Computed values

[PET-OMAD-S (machine-learned potential)] TaNb₂Si₂ [P4/mbm]: bulk modulus = 183 GPa
[PET-OMat-S (machine-learned potential)] Mo₂Co₃Pt₄ [C2/m]: bulk modulus = 231 GPa
[PBEsol] Pt₄Cu [I4/m]: bulk modulus = 264 GPa
[r2SCAN] Ca₆SeS₅ [C2/m]: bulk modulus = 60 GPa
[PET-OMat-S (machine-learned potential)] Pt₂Co₃Ru₃Al₈ [I4/mmm]: bulk modulus = 188 GPa
[PET-OMat-S (machine-learned potential)] CaV₃O₈ [C2/m]: bulk modulus = 60 GPa
[PET-OMat-S (machine-learned potential)] Zr₆AlAs₂ [P-62m]: bulk modulus = 113 GPa
[PET-OMAD-S (machine-learned potential)] chalcopyrite ZnSiSb₂: bulk modulus = 52 GPa
[PET-OMat-S (machine-learned potential)] KAgHfS₃ [Cmcm]: bulk modulus = 32 GPa
[PBEsol] Ba2SrCa [F-43m]: bulk modulus = 11 GPa
[PBEsol] YTi2Ru3 [P4/mmm]: bulk modulus = 185 GPa
[PBEsol] Mg4La2NiAu [Amm2]: bulk modulus = 57 GPa
[PBEsol] Fr₂RbLuF₆ [Fm-3m]: bulk modulus = 32 GPa
[PET-OMat-S (machine-learned potential)] Ba₂Au₅SbAs₂ [P-4m2]: bulk modulus = 58 GPa
[MACE-MPA-0 (machine-learned potential)] MnTiF₆ [Fm-3m]: bulk modulus = 89 GPa
[PBEsol] VMnFeAl [F-43m]: bulk modulus = 225 GPa
[PET-OMat-S+D3(BJ) (machine-learned potential)] GaAl₂PSb₂ [Imm2]: bulk modulus = 61 GPa
[PBEsol] Nb₂WRh₃Al₆ [Cmmm]: bulk modulus = 185 GPa
[PBEsol] Hf₂IrCo₂ [P4/mbm]: bulk modulus = 203 GPa
[HSE06] TaNbO₅ [Cm]: bulk modulus = 70 GPa
[PET-OMat-S (machine-learned potential)] Ba₃NiRu₂Ir₃Sb₅As [P1]: bulk modulus = 61 GPa
[PBEsol] RhCu₅ [C2/m]: bulk modulus = 185 GPa
[r2SCAN] Ni₂InSn₃ [Pn-3m]: bulk modulus = 94 GPa
[PBEsol] Mg₃BePo₄ [P-43m]: bulk modulus = 35 GPa